Calculated properties

- PtSn4 (Ccce): LDA DOS within ~0.2 eV of EF 0.310 states/eV per atom
- tetragonal Si2Tc2Th (I4/mmm, no. 139), (001) plane strained biaxially by +0.8%: r²SCAN+SOC DOS within ~0.2 eV of EF 0.790 states/eV per atom, mean biaxial stress (tension positive) 1.199 GPa
- orthorhombic Nb3TaW4 (Cmmm, no. 65), [001]–[010] shear strain: +2.25%: PBEsol DOS within ~0.2 eV of EF 0.665 states/eV per atom, E(ε) − E(0) 2.939 meV atom⁻¹, shearing stress 2.540 GPa
- fcc nickel, (111) plane strained biaxially by +1.6%: PBEsol DOS within ~0.2 eV of EF 1.777 states/eV per atom, average vF 2.725 10⁵ m/s, near-EF spin polarization -79.59 %, largest on-site spin moment 0.635 Bohr magnetons [experiment: unstrained Ni (fcc, Fm-3m): ordered moment 0.6 μB (for Ni, 0 K, neutron diffraction)]
- orthorhombic C2WZr (Pmm2, no. 25), -3% uniaxial deformation along [001]: WC DOS within ~0.2 eV of EF 0.730 states/eV per atom, average vF 3.044 10⁵ m/s
- monoclinic Ga2Pt3Sb2 (C2/m, no. 12): r2SCAN DOS within ~0.2 eV of EF 0.326 states/eV per atom
- tetragonal O2SSmTi (P4/mmm, no. 123), constrained to the LaTiO2S lattice: PBE DOS within ~0.2 eV of EF 1.607 states/eV per atom, near-EF spin polarization 88.52 %, largest on-site spin moment 5.434 Bohr magnetons
- hexagonal HfMoN2 (P-6m2, no. 187): r2SCAN DOS within ~0.2 eV of EF 0.233 states/eV per atom, average vF 2.355 10⁵ m/s
- AuSbPBr (P3m1), at 2 GPa: LDA DOS within ~0.2 eV of EF 0.377 states/eV per atom
- TiZrSe2Te2 (Pm), on the lattice of TiPtSe2Te2: PBE+D3(BJ) (remark: doubtful) DOS within ~0.2 eV of EF 0.358 states/eV per atom
- orthorhombic Al3CoCu2 (Fmm2, no. 42): r2SCAN DOS within ~0.2 eV of EF 0.439 states/eV per atom
- orthorhombic In3Pb (Cmmm, no. 65): r2SCAN DOS within ~0.2 eV of EF 0.414 states/eV per atom, average vF 11.47 10⁵ m/s, polycrystalline shear modulus in the Voigt-Reuss-Hill approximation 5.00 GPa, modulus of elasticity (Hill average) 14.42 GPa, Hill-averaged Poisson ratio 0.443, aggregate compressional wave velocity VP 2.422 km/s